{"compound": "L21 TiRu₂Al(110) surface", "system": "17.0 Å film", "method": "DFT-LDA", "remark": "doubtful: it includes the strain energy of another functional's geometry", "surface energy [J/m2]": 2.66}
{"compound": "ordered W₀.₅Mo₀.₅Si₂(010) surface", "space_group": "Cmmm", "system": "3.9 Å film", "method": "DFT (PBE)", "surface energy [J/m2]": 2.33}
{"compound": "PtCuSn₂(101̄0) surface", "space_group": "P3̄m1", "system": "10.6 Å film", "method": "DFT-LDA", "surface energy [J/m2]": 1.13}
{"compound": "HfSiO4", "space_group": "I41/amd", "system": "(110) surface, 4.7 Å film", "method": "DFT (PBEsol)", "surface energy [J/m2]": 1.39}
{"compound": "ordered AlAs₀.₈Sb₀.₂(100) surface", "space_group": "I4̄m2", "system": "6.1 Å film", "method": "MACE-MPA-0 (machine-learned potential)", "surface energy [J/m2]": 0.59}
{"compound": "ordered Cd₀.₅Zn₀.₅Te(110) surface", "space_group": "I4̄2d", "system": "11.1 Å film", "method": "PBE+D3(BJ)", "remark": "doubtful: it includes the strain energy of another functional's geometry", "surface energy [J/m2]": 0.42}
{"compound": "ordered Hf₀.₅Ti₀.₅Si(010) surface", "space_group": "Pmc2₁", "system": "15.3 Å film", "method": "DFT (PBEsol)", "surface energy [J/m2]": 2.64}
{"compound": "ordered Mg₀.₆Zn₀.₄O(100) surface", "space_group": "C2/m", "system": "17.3 Å film", "method": "DFT (PBE)", "remark": "doubtful: it includes the strain energy of another functional's geometry", "surface energy [J/m2]": 2.60}
{"compound": "LaFeSi(100) surface", "space_group": "P4/nmm", "system": "10.1 Å film", "method": "r2SCAN+rVV10", "remark": "doubtful: it includes the strain energy of another functional's geometry", "surface energy [J/m2]": 1.66}
{"compound": "Cs₄RhCuC₄(112̄0) surface", "space_group": "P3̄m1", "system": "8.4 Å film", "method": "DFT-LDA", "remark": "doubtful: it includes the strain energy of another functional's geometry", "surface energy [J/m2]": 0.44}
{"compound": "Cu₄Al₃(112̄0) surface", "space_group": "R3̄m", "system": "4.0 Å film", "method": "PET-OMat-S (machine-learned potential)", "surface energy [J/m2]": 1.27}
{"compound": "MgSiO₃ (magnesium metasilicate)", "space_group": "C2/m", "system": "(001) slab, 11.1 Å film", "method": "MACE-MPA-0 (machine-learned potential)", "surface energy [J/m2]": 1.38}
{"compound": "Zr₂CN(112̄0) surface", "space_group": "R3̄m", "system": "6.5 Å film", "method": "r2SCAN meta-GGA", "surface energy [J/m2]": 3.14}
{"compound": "TiNiSi(001) surface", "space_group": "P4/nmm", "system": "18.6 Å film", "method": "MACE-MPA-0 (machine-learned potential)", "surface energy [J/m2]": 1.96}
{"compound": "Pd5Cu2", "space_group": "C2/m", "system": "(100) surface, 10.9 Å film", "method": "DFT-LDA", "surface energy [J/m2]": 2.25}
{"compound": "Co₄Pd(010) surface", "space_group": "Immm", "system": "7.1 Å film", "method": "MACE-MPA-0 (machine-learned potential)", "surface energy [J/m2]": 2.23}
{"compound": "polar orthorhombic zirconia(100) surface", "system": "8.0 Å film", "experiment": "ZrO2 (monoclinic, P21/c): mean surface energy = 2.9 J/m² (surface enthalpy, hydrated surface, averaged over facets, calorimetry on nanoparticles)", "method": "rigid-ion Morse (force field)", "remark": "doubtful: the cells may differ in a second way, such as a distortion that only some of them made, so their differences needn't come from the stated change", "surface energy [J/m2]": 2.11}
{"compound": "TaNbC", "space_group": "P3m1", "system": "(11-20) surface, 6.2 Å film", "method": "MACE-MPA-0 (machine-learned potential)", "surface energy [J/m2]": 2.90}
{"compound": "CuPt-ordered Ga₀.₅Al₀.₅As(112̄0) surface", "system": "4.1 Å film", "method": "PET-OMat-S (machine-learned potential)", "surface energy [J/m2]": 0.52}
{"compound": "In2BAlN4", "space_group": "I-4", "system": "(100) surface, 4.6 Å film", "method": "revPBE+D3(BJ)", "remark": "doubtful: it includes the strain energy of another functional's geometry", "surface energy [J/m2]": 2.01}
{"compound": "CoPt2Cu", "space_group": "Pmmm", "system": "(110) surface, 6.5 Å film", "method": "r2SCAN meta-GGA", "remark": "doubtful: it includes the strain energy of another functional's geometry", "surface energy [J/m2]": 1.73}
{"compound": "HfN (hafnium nitride)", "space_group": "P6₃/mmc", "system": "(101̄0) slab, 5.4 Å film", "method": "PET-OMat-S (machine-learned potential)", "surface energy [J/m2]": 1.46}
{"compound": "hexagonal lithium phosphide(101̄0) surface", "space_group": "P6₃/mmc", "system": "14.6 Å film", "method": "r2SCAN meta-GGA", "remark": "doubtful: it includes the strain energy of another functional's geometry", "surface energy [J/m2]": 1.55}
{"compound": "Au (gold)", "system": "(001) slab, 12.2 Å film", "experiment": "Au (Fm-3m): mean surface energy = 1.37 J/m² (measurement temperature uncertain)", "method": "DFT (PBE)", "remark": "doubtful: it includes the strain energy of another functional's geometry", "surface energy [J/m2]": 0.89}
{"compound": "half-Heusler ScNiSb(110) surface", "system": "8.5 Å film", "method": "DFT (PBEsol)", "surface energy [J/m2]": 1.59}
{"compound": "bcc chromium(001) surface", "system": "12.7 Å film", "experiment": "Cr (Im-3m): mean surface energy = 2.3 J/m² (solid-vapor, at the melting point)", "method": "MACE-MPA-0 (machine-learned potential)", "surface energy [J/m2]": 3.45}
{"compound": "SrAg₂Si₂(100) surface", "space_group": "I4/mmm", "system": "6.6 Å film", "method": "r2SCAN+D3(BJ)", "remark": "doubtful: it includes the strain energy of another functional's geometry", "surface energy [J/m2]": 1.26}
{"compound": "Y₂ClF(112̄0) surface", "space_group": "R3m", "system": "5.5 Å film", "method": "DFT (PBE)", "surface energy [J/m2]": 0.61}
{"compound": "chalcopyrite silver indium selenide(110) surface", "space_group": "I4̄2d", "system": "6.4 Å film", "method": "DFT (PBE)", "remark": "doubtful: it includes the strain energy of another functional's geometry", "surface energy [J/m2]": 0.27}
{"compound": "Zr2N", "space_group": "P42/mnm", "system": "(001) surface, 8.2 Å film", "method": "r2SCAN meta-GGA", "remark": "doubtful: it includes the strain energy of another functional's geometry", "surface energy [J/m2]": 2.38}
{"compound": "Mg₂SnS₃(010) surface", "space_group": "Immm", "system": "11.0 Å film", "method": "r2SCAN meta-GGA", "surface energy [J/m2]": 0.15}
{"compound": "Nb₂CN(112̄0) surface", "space_group": "P3m1", "system": "9.8 Å film", "method": "PET-OMat-S (machine-learned potential)", "surface energy [J/m2]": 1.37}